- hydroxylated (1̄11) surface of monoclinic HfO₂ with 2.3 terminal and 2.3 bridging OH groups per nm², C atom (in C13H17HfO; bonded to H, 2 C and Hf; one of 8 alike) of the adsorbed product of the step O-H* + Hf(MeCp)2Me(OMe) → O-Hf(MeCp)2(OMe)* + CH4, surface concentration Γ = 0.76 nm⁻²: PBEsol ΔSCF on r2SCAN+rVV10 geometries (remark: its lab check passed, but had no case like this; the product may have lower forms) C 1s BE (vs. E_vac of the adsorbate-free surface, one-point calibration to experiment) 289.75 eV
- a-InGaZnO (In:Ga:Zn = 4:2:3), O atom (neighbours In at 2.16 Å (which has 5 O), In at 2.17 Å (4 O), In at 2.25 Å (6 O), In at 2.33 Å (6 O); 2.86 Å from the defect) at an O vacancy (charge +1; the missing O was bonded to 3 In and 1 Zn; nearest metals Zn at 2.0 Å, In at 2.1 Å, In at 2.5 Å, In at 3.0 Å and Zn at 3.6 Å): r2SCAN (remark: a learned potential made the glass; it may ionize in a larger cell; this form is never the stable one in HSE06) s-like net spin within the atom's PAW radius 0.010 electrons, α minus β p-electron population in the atom's PAW sphere 0.055 electrons
- α-germanium monotelluride [R3m], germanium-site sodium: r2SCAN+rVV10 nearest-neighbour Na–Te distance, charge state -1 3.03 Å, Na dopant offset from the lattice site at q = -1 0.16 Å
- zinc-blende GeSi, vacancy on the silicon sublattice, an ordered alloy, charge +1, spin 1/2, about C3v symmetry, nucleus: Si with 4 Ge at 2.40 to 2.41 Å, 9.82 Å from the atom with the most spin, mean of 3 alike: HSE06 (remark: sensitive to the k-mesh; rough, as it's sensitive to the k-mesh; the isotropic part lacks core polarization) smallest-magnitude principal value of the ²⁹Si hyperfine tensor -1.09 MHz, ²⁹Si hyperfine parameter A2 (principal values ordered by magnitude) -1.13 MHz, ²⁹Si principal hyperfine coupling constant of largest magnitude -3.58 MHz